Computed values

Within rev-vdW-DF2//r2SCAN+rVV10, the etch step (*O)3Si(OCH3) + HCl(g) → (*O)2SiCl(OCH3) + *OH (HCl breaking the Si-O back bond) on (101) surface of α-cristobalite SiO2 with a single-silanol density of 4.9 nm⁻² (A_cell = 1.63 nm²) (remark: r2SCAN+rVV10 missed its lab check on barriers) is found to have an activation barrier (from the adsorbed state) of 1.55 eV, a transition-state energy (relative to the separated reactants) of 1.10 eV and a reverse barrier of 0.23 eV.
Within rev-vdW-DF2//r2SCAN+rVV10, the etch step (*Ge)2(*GeH)SiH + HCl(g) → (*Ge)(*GeH)SiHCl + *GeH (HCl breaking the Si-Ge back bond; Ge in place of three of the site's Si neighbours) on Si(100)(2×1)-H, one H atop each dimer atom (1.18 nm² slab cell) (remark: r2SCAN+rVV10 missed its lab check on barriers; a lower path may exist; other bonds change too) is found to have an activation barrier (from the adsorbed state) of 1.21 eV, a transition-state energy (relative to the separated reactants) of 1.05 eV and an overall barrier (largest rise from any state to a later one) of 1.21 eV.